Calculated properties

MgSb2Te4 (R-3m) (temperature: 300) was studied in r²SCAN+rVV10, where its κL along the highest-κ direction at 300 K (r2SCAN, BTE) equals 2.02 W m-1 K-1, its τ_4ph⁻¹/τ_tot⁻¹ for heat-carrying modes (r2SCAN-BTE, T = 300 K) equals 9.3 %, its Λ50 at 300 K (phonon BTE, r2SCAN) equals 14.0 nm, its BTE-calculated LTC along the a axis at 300 K using r2SCAN equals 2.02 W m-1 K-1, its κL along b at 300 K (r2SCAN, phonon BTE) equals 2.02 W m-1 K-1 and its lattice thermal conductivity along the c axis at 300 K (BTE, r2SCAN) equals 0.69 W m-1 K-1.

YMoN3 (C2/c) was studied in r2SCAN, where its κL along the highest-κ direction at 300 K (r2SCAN, BTE) equals 8.63 W m-1 K-1.

Within r²SCAN+rVV10, ZnBr2 (Ibam) (temperature: 300) is found to have a κL along the highest-κ direction at 300 K (r2SCAN, BTE) of 2.38 W m-1 K-1, an average lattice thermal conductivity κL at 300 K without isotope scattering (Boltzmann transport equation, r2SCAN) of 1.08 W m-1 K-1, a τ_4ph⁻¹/τ_tot⁻¹ for heat-carrying modes (r2SCAN-BTE, T = 300 K) of 29.9 % and a Λ50 at 300 K (phonon BTE, r2SCAN) of 6.1 nm.

Within r2SCAN, SrB2C8 (Ima2) (temperature: 300) is found to have a κL along the highest-κ direction at 300 K (r2SCAN, BTE) of 77.87 W m-1 K-1, an average lattice thermal conductivity κL at 300 K without isotope scattering (Boltzmann transport equation, r2SCAN) of 56.66 W m-1 K-1, a τ_4ph⁻¹/τ_tot⁻¹ for heat-carrying modes (r2SCAN-BTE, T = 300 K) of 4.5 %, a Λ50 at 300 K (phonon BTE, r2SCAN) of 37.2 nm, a BTE-calculated LTC along the a axis at 300 K using r2SCAN of 5.41 W m-1 K-1 and a κL along b at 300 K (r2SCAN, phonon BTE) of 58.58 W m-1 K-1.